With DFT-PBEsol, we obtain for NbRh2Al (P4/mmm) (on the lattice of MoRh2Al) a phonon resistivity ρph perpendicular to c at T = 300 K of 9.849 μΩ·cm, a phonon-limited resistivity along the c axis at 300 K of 8.031 μΩ·cm, an EPC constant λ of 0.443 and an electronic mean free path at T = 300 K of 12.33 nm.

Calculations on Sn2O3 (R-3) with DFT-r2SCAN yield an ω_max(Γ) of the simulation cell of 648.4 cm⁻¹.

Calculations on MgCd2C3N6 (C2/m) with DFT-HSE06 yield a theoretical band gap of 3.54 eV.

Calculations on CdPb₃Sn₂Se₄Te₂ (C2, #5) with DFT-HSE06 yield a theoretical band gap of 0.52 eV.

With rigid-ion Morse (force field), we obtain for ZnSiO3 (R32) a c44 of 44.01 GPa, a Poisson's ratio (Voigt–Reuss–Hill average) of 0.349, a longitudinal wave velocity of the polycrystalline aggregate of 7.777 km s⁻¹, a transverse sound velocity vt of the polycrystalline aggregate of 3.741 km s⁻¹ and a θD from elastic constants of 603.0 K.

With rigid-ion Morse (force field), we obtain for NiAs-type BaO (P63/mmc) (started as P63/mmc) a V/N of 20.9 Å^3/atom.

Calculations on Lu₂AsBi (R3̄m, #166) (cell parameters taken from La₂AsBi) with DFT-PBEsol yield an average DOS within approximately ±0.2 eV of the Fermi level of 0.172 states/eV per atom and a mean Fermi speed of 5.387 10⁵ m/s.

With DFT-HSE06, we obtain for CN (Pnnm, #58) a theoretical direct band gap of 6.086 eV.